DFT results

According to r2SCAN+rVV10, initially clean Cu(110) after adsorption of 11.2 H atoms per nm² (surface area of 0.72 nm² per cell) (remark: from a provisional projection) has an average ICOHP of the H-Cu bonds for added H coordinated to 3 Cu of -1.31 eV and an ICOBI_avg (H–Cu) for added H with 3 H–Cu bonds of 0.17.